Computed values

the reaction CH3C(CH)CH* → CH2C(CH)CH* + H* on Si-terminated hexagonal MoSi2(10-11) / RPBE//rev-vdW-DF2 / intrinsic activation energy of the surface step, from the adsorbed reactant 1.13 eV
formation of 2 NH2* from N2H4* on Rh(111) at a precoverage of 3.0 CH2CHCH2 nm⁻², lateral cell area: 1.01 nm² / rev-vdW-DF2 (remark: this method missed its lab check on clean surfaces' barriers) / intrinsic activation energy of the surface step, from the adsorbed reactant 0.33 eV / reverse activation energy relative to the separately adsorbed products 1.75 eV / change in apparent activation energy relative to the clean surface, both measured from the gas phase 0.48 eV
dissociation of adsorbed MoF5 into MoF4* and F* on Si-terminated Mo3Si(110) / RPBE//rev-vdW-DF2 (remark: further bonds break past the saddle) / intrinsic activation energy of the surface step, from the adsorbed reactant 0.12 eV / energy of the activated complex relative to the reactant in the gas phase -1.36 eV
the reaction Ti(CH2)* → Ti* + CH2* on Si-terminated C49-TiSi2(021) (axes a < c < b) / r2SCAN+rVV10//rev-vdW-DF2 (remark: the same calculation in rev-vdW-DF2 missed its lab check; the saddle has no imaginary mode on a rigid slab; an earlier saddle may be higher) / intrinsic activation energy of the surface step, from the adsorbed reactant 0.39 eV
the reaction cyclo[CH(SiCl)CHCHCHCH]* → (Cp)* + SiCl* on Si-terminated ZrSi2(021) (axes c < a < b) / optB88-vdW//rev-vdW-DF2 (remark: the same calculation in rev-vdW-DF2 missed its lab check) / intrinsic activation energy of the surface step, from the adsorbed reactant 0.25 eV
loss of one O atom from adsorbed CO2 to the W(110) surface, leaving CO* and O* / r2SCAN+rVV10//rev-vdW-DF2 (remark: the same calculation in rev-vdW-DF2 missed its lab check) / intrinsic activation energy of the surface step, from the adsorbed reactant 0.18 eV / energy of the activated complex relative to the reactant in the gas phase -1.71 eV
loss of one O atom from adsorbed MoO2Cl2 to the Mo(111) surface, leaving MoOCl2* and O* / optB88-vdW//rev-vdW-DF2 (remark: the same calculation in rev-vdW-DF2 missed its lab check; it probably has a faster way to split) / intrinsic activation energy of the surface step, from the adsorbed reactant 0.50 eV / energy of the activated complex relative to the reactant in the gas phase -5.55 eV
dissociation of adsorbed CN into adsorbed C and N atoms on the Si/Ti-terminated Ti5Si3(0001) surface / rev-vdW-DF2 (remark: this method missed its lab check; the program warned about an electronic state) / intrinsic activation energy of the surface step, from the adsorbed reactant 1.56 eV
decomposition of surface-bound SiFI2 to SiFI* and I* on Ru/Si-terminated CsCl-type RuSi (110) / RPBE//rev-vdW-DF2 / intrinsic activation energy of the surface step, from the adsorbed reactant 0.36 eV
dissociation of adsorbed SiF2I2 into SiFI2* and F* on Si-terminated CoSi2(111) / RPBE//rev-vdW-DF2 (remark: the path may rise further; only an estimate, as no saddle converged; the reactant is unbound in this method, so this means little) / intrinsic activation energy of the surface step, from the adsorbed reactant 1.28 eV
loss of one H atom from adsorbed CH3C(C)CHC(CH3)CHO to the Ru(0001) surface, leaving CH3C(C)CHC(CH3)CO* and H* / optB88-vdW//rev-vdW-DF2 (remark: the same calculation in rev-vdW-DF2 missed its lab check) / intrinsic activation energy of the surface step, from the adsorbed reactant 0.22 eV
the reaction Ir(EtCp)(cod)* → Ir(cyclo[CCH2CH2CHCHCH2CH2CH])(EtCp)* + H* on Ir(111) precovered with 3.7 NH per nm², 1.61 nm² cell, cod: 1,5-cyclooctadiene / rev-vdW-DF2 (remark: this method missed its lab check on clean surfaces' barriers; the search may have missed a lower arrangement of the layer) / intrinsic activation energy of the surface step, from the adsorbed reactant 0.66 eV